Compound	Space group	System	Theory	Result
NiRu4Ir5	P4/mmm	-	r²SCAN	colour CIELAB (L*) 89; colour CIELAB (a*) 0.00; colour CIELAB (b*) 0.00; colour CIELAB (C*) 0.00
MgHf2Rh4Sn	R-3m	-	r²SCAN	colour CIELAB (L*) 70; colour CIELAB (a*) 7; colour CIELAB (b*) -1; colour CIELAB (C*) 7
MnPd14Sb	P4/mmm	-	r²SCAN	largest spin moment within a sphere 4.23 μB
EuMg2	P63/mmc	151Eu Mössbauer spectrum	r²SCAN	isomer shift against EuF3 (Eu) -7.5 mm/s; quadrupole coupling (Eu) 2.95 mm/s; field gradient Vzz (Eu) 2.34 ×10²¹ V/m²; field gradient's asymmetry (Eu) 0.45
TiSbS2	C2/c	121Sb Mössbauer spectrum	r²SCAN	isomer shift against InSb (Sb) -4.84 mm/s; quadrupole coupling (Sb) -12.64 mm/s; field gradient Vzz (Sb) 28.8 ×10²¹ V/m²; field gradient's asymmetry (Sb) 0.10
La2Au2Ga	P4/mbm	-	r²SCAN	volume 25.8 Å³ per atom
AcWO4	C2/c	-	r²SCAN+U	energy above hull 77 meV/atom; density 8.98 g/cm³
V2Ni9Sn	P4/mmm	-	r²SCAN	sizes of spin moments (with spin-orbit coupling, V) 0.60 μB; net spin moment (with spin-orbit coupling) 1.56 μB per formula unit